Computed values

According to GGA-PBE, cubic HfO2 (space group Fm-3m) has a computed E_g^dir of 3.979 eV. When HfO2 (phase not stated) is measured, the smallest direct gap is 5.9 eV. According to GW (G0W0@PBEsol), wurtzite aluminium nitride has a computed E_g^dir of 5.607 eV. In experiments on it, the band gap is 6.2 eV (adamantine, 300 K). According to r2SCAN+D4, antimony(III) bromide (space group #12) (-1.6% strain applied along the [100] axis) has a computed E_g^dir of 2.467 eV. According to HSE06@PBE, a sheet of In5GaSe6 (+2.4% biaxial strain in its plane) has a computed E_g^dir of 1.749 eV.